Simulation summary

ZrHfTi2O8 (zirconium hafnium titanium oxide) (Pm)
functional: LDA
mean separation ⟨d⟩ between titanium and its 5 closest neighbors: 1.897 angstrom
mean separation ⟨d⟩ between hafnium and its 5 closest neighbors: 1.989 angstrom

TiO2(B) (C2/m)
functional: PBE
mean separation ⟨d⟩ between titanium and its 5 closest neighbors: 1.939 angstrom